{"compound": "V5Mn6Ge", "space_group": "Cmmm, #65", "method": "PBEsol", "atomic volume [Å3/atom]": 11.5}
{"compound": "Ge2BiNbO6", "space_group": "P1, #1", "method": "rev-vdW-DF2", "atomic volume [Å3/atom]": 16.2}